First-principles data

Task: estimate the r²SCAN result for Bi diffusion along the Σ9 (221)[1-10] STGB in fcc Cu (remark: this method missed its lab check; may depend on the cell's width).
Answer: total activation energy for diffusion along [11-4] 1.69 eV, activation energy in the easiest direction minus the bulk value -0.35 eV and Ea,gb(min) − Ea,bulk + ΔE_seg -1.47 eV